Simulation summary

CaInSn (space group P6₃/mmc), at p = 1.5 GPa; PBEsol+D3(BJ)+SOC; electronic density of states near the Fermi level (within about 0.2 eV) 0.351 states/eV per atom
PbSnS₂ (space group P-1); LDA; electron effective mass 0.22 m0
HfIr₅Al₄ (space group P4/mmm), uniaxial [001] strain of +2.25%, laterally clamped; HSE; electronic density of states near the Fermi level (within about 0.2 eV) 0.121 states/eV per atom
LiPdAu₃C₆N₆ (space group P312); r²SCAN; density 5.298 g/cc; avg. NN distance rNN 1.447 angstrom; cell length a 6.155 angstrom; length of lattice vector c 8.221 angstrom; mean distance between the lithium site and the 6 closest atoms 2.427 angstrom
HfZrPt2Pd4 (space group P4/mmm), +1.6% biaxial strain in the (110) plane, other dimensions held; AM05 (remark: doubtful: the average over energy may be far from the value at the Fermi level itself, and can even change the other way); electronic density of states near the Fermi level (within about 0.2 eV) 0.335 states/eV per atom
C4H8N10S8 (space group P-1); r2SCAN+D3(BJ) (remark: doubtful); harmonic mean of the directional hole effective masses 2.381 m0
Al₇As₃Sb₄ (space group R3); PET-MAD-S 1.6 (machine-learned potential); second-order elastic constant C44 29.06 GPa; Hill-averaged Poisson ratio 0.260; hardness (Vickers, empirical estimate) 4.918 GPa; longitudinal wave velocity of the polycrystalline aggregate 4.991 km/s; S-wave velocity of the polycrystalline material 2.844 km/s; ΘD (elastic) 315.5 K
CaTlInPbCl₆ (space group R3); r²SCAN (remark: doubtful); harmonic mean of the directional hole effective masses 4.185 m0
BaAlBr6 (space group Fm-3m); rSCAN (remark: doubtful: it includes the strain energy of another functional's geometry); formation energy -1.47 eV per atom
Mg₂Y₃ (space group P4/mmm), at p = 1.5 GPa; r²SCAN; electronic density of states near the Fermi level (within about 0.2 eV) 1.210 states/eV per atom
L10 MnGa; LDA (remark: not the ground state); electronic density of states near the Fermi level (within about 0.4 eV) 1.524 states/eV per atom; highest spin magnetic moment among all atomic sites 1.748 μ_B
HfNbZrS6 (space group R3); rVV10; second-order elastic constant C33 49.15 GPa; second-order elastic constant C44 11.64 GPa; Hill-averaged Poisson ratio 0.237